Simulation summary

* α-cristobalite SiO2(101) with 4.9 single silanols per nm², N atom (in Cl2H3HfN2; bonded to 2 H, N and Hf) of the adsorbed product of the step O-HfCl3* + N2H4 → O-HfCl2(NHNH2)* + HCl (earlier: HfCl4 binds at O-H and loses Cl as HCl), coverage 0.61 per nm²: r²SCAN+rVV10 (remark: the product may have lower forms) bond length N-H 1.01 Å, bond length N-N 1.44 Å, bond length N-Hf 2.28 Å, height above the adsorbate-free surface's top heavy atom 2.3 Å
* β-Si3N4(0001) (6.0 NH2/nm², 6.0 NH/nm²), surface N atom (bonded to 2 H, and to O of the adsorbate; accepting an H bond from N; 0.6 Å above the adsorbate-free surface's top heavy atom) beside reacted atomic O (turned into H2NO (with NH2 from the slab, on Si)), coverage 0.67 per nm²: r²SCAN+rVV10 (remark: other products may be lower) bond length N-H 1.02 Å, bond length N-O (to the adsorbate) 1.44 Å, hydrogen-bond length from H to its acceptor (accepted from N) 1.98 Å